* free-standing HfO<sub>2</sub> slab (parent phase: tetragonal P42/nmc, orientation: (101), cation layers: 6), indexed on a 3.6 × 3.6 × 5.2 Å cell, with 2 H2O taken up on each face, doped with 2 Y for Hf and 1 O vacancy per 45 Å² cell, dopants in the outermost cation layer at the face with the lower vacuum level before doping: r²SCAN+rVV10 (remark: not checked against measurements; includes the doped film's leaving its phase) site-averaged yttrium effective coordination number 6.65, average Y bond length 2.303 Å, average Bader charge of Y 2.26 e, shortest Y–Y distance 3.56 Å, min. V_O–Y spacing 2.04 Å, average change in bond vectors far from the dopants 0.22 Å
* freestanding (111)-oriented cubic fluorite CeO<sub>2</sub> (Fm-3m) film 6 cation layers thick, 1×2, bare, 2 Y for Ce and 1 O vacancy per cell (102 Å²), dopants in the cation layer just beneath the outermost one: r²SCAN+rVV10 (remark: not checked against measurements) site-averaged yttrium effective coordination number 7.4, average Y bond length 2.345 Å, average Bader charge of Y 2.25 e, shortest Y–Y distance 3.80 Å, min. V_O–Y spacing 2.49 Å, average change in bond vectors far from the dopants 0.00 Å